Calculations on a neutral gallium vacancy defect (v$_\text{Ga}$) (site 6 of 6) in Ga$_{6}$N$_{5}$P (space group P3m1) (36 atoms/cell) with PBEsol yield a D(E) averaged from about 0.4 eV below to about 0.4 eV above E$_{F}$ of 0.199 states/eV per atom.
With PBE, we obtain for Al2PSb (space group P3m1) a cell length a of 4.129 Å, a c of 6.825 Å, a density of 3.406 g cm⁻³, a nearest-neighbor distance averaged over all atoms of 2.470 Å and a mean bond length at the P site for 4-fold coordination of 2.459 Å.
Calculations on BiFe$_{2}$SbTa$_{2}$ (space group P-4m2) with rSCAN yield an electron effective mass of 0.38 m0.
With PBE, we obtain for the (0001) facet of hcp Sc (film 5.2 angstroms in thickness) a nearest-neighbor distance averaged over all atoms of 3.043 Å, a slab thickness between the outermost nuclei of 2.365 Å and a minimum distance between any two atoms of 3.043 Å.
With PBEsol, we obtain for Y2AlGaO6 (space group R3) a formation energy per atom of -3.1 eV/atom.
Calculations on a neutral carbon vacancy defect (v$_\text{C}$) (site 7 of 8) in C$_{8}$HfSi$_{7}$ (space group Pm) (32 atoms/cell) with r²SCAN (remark: doubtful: the moment doesn't fit the electron count, so bands are partly filled on this k-mesh) yield a total spin moment m$_{s}$ of the cell of 0.625 Bohr magnetons and a highest spin magnetic moment among all atomic sites of 0.034 Bohr magnetons.
With PBEsol, we obtain for a neutral germanium vacancy defect (v$_\text{Ge}$) (6-fold site) in Ge$_{3}$N$_{8}$SiSn$_{2}$ (space group C2/m) (28 atoms per supercell, pure elements as reference) a ΔE$_{f}$ of 6.9 eV.
With PBEsol, we obtain for a neutral Ti vacancy in TiTaAl2 (space group Pmmm) (32-atom cell) an average outward displacement of the defect's nearest neighbors of -0.022 Å and a maximum host-atom displacement of 0.043 Å.
With LDA, we obtain for the (110) surface of Sc2InN3 (space group I4/mmm) (6.7 Å film) an electron affinity χ of 3.0 eV.
With LDA, we obtain for the (110) surface of alpha-Sn (space group Fd-3m) (9.2 Å film, hydrogen-capped) a surface formation energy with respect to the bulk and H$_{2}$ molecules of 0.339 J/m².
With PET-OMAD-S (machine-learned potential), we obtain for the (110) facet of rock-salt PbSe (space group Fm-3m) (film 13.2 angstroms in thickness) a surface energy per unit area of 0.4 J/m².
Calculations on a freestanding sheet of CuO$_{2}$Sn (space group P4mm) (4-layer) with rev-vdW-DF2+U (remark: doubtful) yield a D(E) averaged from about 0.2 eV below to about 0.2 eV above E$_{F}$ of 0.359 states/eV per atom.
With PBE+D3(BJ), we obtain for As$_{2}$Br$_{2}$HfZr (space group P2/m) a mean atomic volume of 24 Å³ per atom.
With PBE, we obtain for the (110) surface of Fe2PtNi (space group Pmmm) (4.2 Å film) (remark: doubtful: it includes the strain energy of another functional's geometry) a surface energy per unit area of 1.8 J/m².
Calculations on AlAsGa$_{2}$Sb$_{2}$ (space group P3m1) with PBEsol yield a formation energy per atom of -0.2 eV/atom.
Calculations on a film with its surfaces parallel to the (001) planes of F$_{2}$Pb (t ≈ 8 Å, outermost Pb atoms replaced with Cd) with LDA yield an electron affinity χ of 4.1 eV.